[GFN1-xTB (tight binding)] AlB4N3As2 [Cm], pressurized to 2 GPa (remark: doubtful: it relaxed to a cell whose proportions differ from the given one's by over 8%): computed energy gap = 0.35 eV